RhMnBiSe₄ [C2/m]; r2SCAN+rVV10; maximum magnetic moment on an individual atom 4.20 μB; magnetization 0.00 T; min(E_non-FM) − EFM -43 meV per magnetic atom
RuMnLiO₄ [P3₁21]; r2SCAN+U (remark: the magnetic order is undecided); maximum magnetic moment on an individual atom 3.44 μB; magnetization 0.31 T; magnitude of the spin polarization at the Fermi level 100 %; min(E_non-FM) − EFM -40 meV per magnetic atom
VTaSbTe₆ [P1̄]; r2SCAN+rVV10 (remark: the magnetic order is undecided); maximum magnetic moment on an individual atom 1.85 μB; magnetization 0.00 T; magnitude of the spin polarization at the Fermi level 0.00 %; min(E_non-FM) − EFM -1 meV per magnetic atom
ScFeSe₃ [Ibam]; r2SCAN+rVV10; maximum magnetic moment on an individual atom 3.24 μB; magnetization 0.00 T
Y4FeAs4O [P-4m2]; r2SCAN+rVV10; maximum magnetic moment on an individual atom 2.87 μB; magnetization 0.00 T; magnitude of the spin polarization at the Fermi level 0.00 %; min(E_non-FM) − EFM -264 meV per magnetic atom
Be₂Ni [I4/mmm]; r2SCAN; maximum magnetic moment on an individual atom 0.36 μB; magnetization 0.16 T; magnitude of the spin polarization at the Fermi level 14 %; min(E_non-FM) − EFM 5 meV per magnetic atom
MoIrO₅ [P1̄]; r2SCAN+rVV10 (remark: the magnetic order is undecided); maximum magnetic moment on an individual atom 0.13 μB; magnetization 0.00 T; magnitude of the spin polarization at the Fermi level 9 %; min(E_non-FM) − EFM 1 meV per magnetic atom
Ta₂CoO₇ [P1̄]; r2SCAN+U+rVV10; maximum magnetic moment on an individual atom 2.95 μB; magnetization 0.00 T
YMnFeB2 [I-4m2]; r2SCAN (remark: the magnetic order is undecided); maximum magnetic moment on an individual atom 2.01 μB; magnetization 0.00 T; magnitude of the spin polarization at the Fermi level 0.00 %; min(E_non-FM) − EFM -2 meV per magnetic atom
AgCuFeCrO4 [Pmc21]; r2SCAN+U; maximum magnetic moment on an individual atom 3.98 μB; magnetization 0.00 T; min(E_non-FM) − EFM -22 meV per magnetic atom
AlAuMn₂ [Fm3̄m]; r2SCAN; maximum magnetic moment on an individual atom 3.88 μB; magnetization 0.00 T; magnitude of the spin polarization at the Fermi level 0.00 %; min(E_non-FM) − EFM -36 meV per magnetic atom
HfMn₂Se₄ [Cmmm]; r2SCAN; maximum magnetic moment on an individual atom 4.36 μB; magnetization 0.00 T; min(E_non-FM) − EFM -79 meV per magnetic atom
Ti₅O₈ [P1]; HSE06; maximum magnetic moment on an individual atom 0.60 μB; magnetization 0.00 T
MnGa [P21]; r2SCAN; maximum magnetic moment on an individual atom 3.52 μB; magnitude of the spin polarization at the Fermi level 0.00 %
Mn₂Mg₃N₄ [Pmmn]; r2SCAN; maximum magnetic moment on an individual atom 2.87 μB; magnetization 0.00 T; magnitude of the spin polarization at the Fermi level 0.00 %; min(E_non-FM) − EFM -45 meV per magnetic atom
NiNa₂O₂ [I4/mmm]; r2SCAN+U; maximum magnetic moment on an individual atom 1.40 μB; magnetization 0.00 T; min(E_non-FM) − EFM -19 meV per magnetic atom